DFT results

| Formula | Space group | Case | Theory | Remark | Result |
|---|---|---|---|---|---|
| Ge(100)(2×1) with two H atoms per dimer (one on each Ge) | - | etch step (*Ge)2(*GeH)GeF + HF(g) → (*Ge)(*GeH)GeF2 + *GeH (HF breaking the Ge-Ge back bond), simulation cell of 1.28 nm² | rev-vdW-DF2//r2SCAN+rVV10 | r2SCAN+rVV10 missed its lab check on barriers | E_act (adsorbed reactants → TS) 1.63 eV; transition-state energy relative to the separated reactants 1.12 eV; reverse barrier 1.03 eV |
| Hf2Si2O5N2 glass | - | reaction Hf-N + H2O → Hf-OH + H-N of one molecule with one Hf-N bond, for a representative 2.12 Å Hf–N bond, attacked Hf coordinated by 3 O and 2 N, leaving N by 1 Si and 2 Hf at 99° and 135° to the bond | rev-vdW-DF2 on r2SCAN+rVV10 geometries | not checked against measurements; a learned potential made the glass; the search is unsure in glasses with a metal | pre-reaction complex (PRC) formation energy from the free gas molecule and the empty glass host 0.40 eV |
| methylated amorphous SiO2 as a model for SiOCH, with 2.8 Si–CH3 nm⁻² and 1.4 OH nm⁻² | - | reaction Ru(dmbd)(CO)3 → Ru(dmbd)(CO)2* + CO (Ru(dmbd)(CO)3 = tricarbonyl(2,3-dimethylbutadiene)ruthenium) at a full inhibitor layer of (dimethylamino)trimethylsilane (bound by SiMe3(NMe2) + H* → SiC3H9* + C2H7N; 0.7 per nm²), 1.45 nm² slab cell, gas phase at 10 Pa | transition-state theory on ωB97M-V//r2SCAN+rVV10 | not checked against measurements; a product has no bond to the surface, and might desorb; from a constrained structure, not a true saddle; one patch of a glass that a learned potential made; the slab may have a lower form; with estimated vibrations | log kb (base 10, backward reaction, s⁻¹) at 250 °C 9.2 |
| regular Zn-O bond near the a-Al2O3/a-InGa3Zn2O8 interface | - | 1.6 Å into the amorphous InGa3Zn2O8 from interface 1, total charge 0, reaction: Zn-O + H2 → Zn-H + H-O | RPBE + transition-state theory with a kT/h prefactor | one path at one site in one model; not checked against measurements | decadic logarithm of the forward rate constant in 1/s, corrected for zero-point energy, at 125 °C 8.4; decadic logarithm of the forward rate constant in 1/s, corrected for zero-point energy, at 400 °C 10.5 |
| gas-phase reaction Mo(OiPr)6 → Mo(OH)(OiPr)5 + propene | - | - | PBE0-D3(BJ) | not checked against measurements | ΔH^‡(298 K), single step 225.8 kJ mol⁻¹; entropy change from reactants to transition state at 298 K and 1 bar, one step 4 J/(mol K) |
| aqueous [Cr(C3H2O4)(H2O)4]⁺ | - | octahedral, quartet, ligand bound by 2 carboxyl O; ligand, in any protonation state: malonate | B3LYP-D4/C-PCM with no outer waters | - | highest ν_harm 3799 1/cm |
| wolfram | No. 229 | uniaxial strain ⊥ (100), zero transverse strain | RPBE | - | true tensile stress at 1.2% strain 5.87 GPa; true tensile stress at 3% strain 13.7 GPa; true tensile stress at 6% strain 24.3 GPa; true tensile stress at 9% strain 32.5 GPa; true tensile stress at 12% strain 38.6 GPa; true tensile stress at 15% strain 42.5 GPa |
| reaction H2* + F* → HF* + H* on Al-terminated γ-TiAl(110) | - | - | RPBE//rev-vdW-DF2 | not checked against measurements | ΔE_rxn (species adsorbed separately) 0.63 eV |
| ordered Hf0.5Zr0.5O2 | No. 7 | (Al_Zr–N_O) defect complex, atomically ordered alloy, global-minimum geometry for each charge state q | r2SCAN meta-GGA | the supercell may bias an open shell's anisotropy; not checked against measurements | P_min (q = +3, EF at VBM), lowest principal value of the elastic dipole tensor Pij (P > 0 for expansion) -2.5 eV; P2 (principal elastic dipole components ordered P1 ≤ P2 ≤ P3, positive = expansive), q = +3, EF = E_VBM 1.2 eV; largest elastic dipole eigenvalue at charge +3, Fermi energy at the valence-band maximum (positive if the lattice expands) 6.9 eV |
| zinc-blende boron monophosphide | No. 216 | As_B defect, neutral charge state | HSE06 hybrid DFT | rough, as its electronic state depends on the k-points | radial distance R of the 4 nearest P atoms from As 2.27 Å |
| SF6 adsorbed on hydroxylated rutile SnO2(110), with 4.7 terminal OH and 4.7 bridging OH per nm² | - | coverage 0.78 per nm², intact | ωB97M-V//r2SCAN+rVV10 | not checked against measurements; depends on the slab's thickness | adsorption energy E_ads (negative = exothermic) -0.29 eV |
| SiCl3F* → SiCl2F* + Cl* on the Si-terminated C54-TiSi2(111) surface | - | - | harmonic transition-state theory on r2SCAN+rVV10//rev-vdW-DF2 | the same calculation in rev-vdW-DF2 missed its lab check on barriers | 200 °C forward rate constant, log10(k/s⁻¹) 3.6; 300 °C forward rate constant, log10(k/s⁻¹) 5.1; 400 °C forward rate constant, log10(k/s⁻¹) 6.2; log10 of the reverse rate coefficient in s⁻¹ per surface site at 300 °C, for unit coverages of the reacting species 0.6; log₁₀ of the surface reaction probability per collision from the gas phase at 300 °C -8.1 |